First-principles data

According to rev-vdW-DF2, the reaction Ru(Me-amd)2(CO)2* → Ru(Me-amd)(CO)2* + Me-amd* on Ru(0001) precovered with 12.6 Si per nm² (1.59 nm² cell, Me-amd: N,N'-dimethylacetamidinate) (remark: this method missed its lab check on clean surfaces' barriers; the layer has a lower arrangement that the search missed; the surface itself rearranges; the search may have missed a lower arrangement of the layer; the path may rise further; only an estimate, as no saddle converged) has an apparent activation barrier, referenced to the gas-phase reactant of -0.88 eV.